DFT results

HSE06 gives the body-centered cubic Na (1 1 1) surface (19.3-Å-thick slab) a computed electronic band gap of 0.00 eV. Experimentally, bulk Na (bcc, Im-3m) has a band gap of 0 eV (a metal, no gap). HSE06 gives the GeNiZr (10-10) surface (P6_3mc) (14.1-Å-thick slab) a computed electronic band gap of 0.00 eV. OFR2 gives Ta4Te5S3 (Pm) a computed electronic band gap of 0.00 eV. HSEsol predicts that the CuHfP2 (1 0 0) surface (P4/nmm) (10.6-Å-thick slab) has a computed electronic band gap of 0.00 eV. PBEsol gives the FeSi2Zr2 (0 1 0) surface (C2/m) (3.9-Å-thick slab) a computed electronic band gap of 0.00 eV. HSE06 predicts that the FeLaP2Ru (1 0 0) surface (I-4m2) (7.8-Å-thick slab) has a computed electronic band gap of 0.00 eV. HSE06+D3 predicts that a free-standing 2D crystal of Mo2SSe5W (Cm) (thickness 1 layer) has a computed electronic band gap of 2.08 eV. HISS predicts that the CoCr2Se4 (0 0 1) surface (C2/m) (10.9-Å-thick slab) has a computed electronic band gap of 0.00 eV. PBEsol+DMFT predicts that the AlCoCuRu (1 1 0) surface (F-43m) (6.1-Å-thick slab) has a computed electronic band gap of 0.00 eV. HSE12 gives the (110) surface of AuSbTe (C2/c) (12.6 Å film) a computed electronic band gap of 0.84 eV. HSEsol+SOC gives the (100) surface of La3Ir (Pnma) (7.3 Å film) a computed electronic band gap of 0.00 eV. HSE06 gives As2Ca2KRb (P4mm) a computed electronic band gap of 1.98 eV. WC predicts that the Se2TeY2 (1 0 0) surface (Immm) (8.4-Å-thick slab) has a computed electronic band gap of 1.20 eV. HISS gives GeHf2Mn3 (P6_3/mmc) a computed electronic band gap of 0.00 eV. HSE12s predicts that the (111) surface of Na2PdH6 (Fm-3m) (4.2 Å film) has a computed electronic band gap of 4.63 eV. HSEsol predicts that Sc5CO5 (C2/m) has a computed electronic band gap of 0.00 eV. r2SCAN gives Co2Pt (I4/mmm) a computed electronic band gap of 0.00 eV. r2SCAN+D3(BJ) gives Ta2MoWSe8 (Pm) a computed electronic band gap of 0.00 eV. MS-B86bl gives SrMgAg5 (I-4m2) a computed electronic band gap of 0.00 eV. r2SCAN predicts that the Cd3S3TeZn (0 1 0) surface (Cm) (6.2-Å-thick slab) has a computed electronic band gap of 2.37 eV. HSEsol predicts that a (001)-oriented film of EuO4V (t ≈ 11 Å, outermost O atoms replaced with S) (remark: doubtful: the run may have ended in a false, metastable or unconverged electronic or spin state) has a computed electronic band gap of 0.00 eV. optB86b-vdW predicts that TaW6 (I4/mmm) has a computed electronic band gap of 0.00 eV. PBEsol predicts that the Br2ClTl3 (0 1 0) surface (Immm) (13.0-Å-thick slab) has a computed electronic band gap of 2.51 eV. WC predicts that the (10-10) surface of Pd6SnSb2 (P-62m) (6.4 Å film) has a computed electronic band gap of 0.00 eV. HSE06 predicts that the AsO5Ta (1 0 0) surface (P4/n) (16.6-Å-thick slab) has a computed electronic band gap of 4.32 eV. HSE06 gives the (10-10) surface of ZrRhGa (P-62m) (18.7 Å film) a computed electronic band gap of 0.00 eV. PBEsol gives the CGeSi2 (1 1 0) surface (Fmm2) (4.9-Å-thick slab) a computed electronic band gap of 0.33 eV. HSEsol gives the CoFe2MnNi2 (1 1 0) surface (P4mm) (5.2-Å-thick slab) a computed electronic band gap of 0.00 eV. HSE06 predicts that Al2CaGa2 (P4/nmm) has a computed electronic band gap of 0.00 eV. r2SCAN predicts that AsLaRu2Si (I4mm) has a computed electronic band gap of 0.00 eV. HSE06 predicts that the B2Ga3P3Sb2 (11-20) surface (R3m) (3.8-Å-thick slab) has a computed electronic band gap of 1.84 eV. rev-vdW-DF2 gives a free-standing 2D crystal of ordered GaSe0.5S0.5 (R3m) (thickness 1 layer) a computed electronic band gap of 2.14 eV.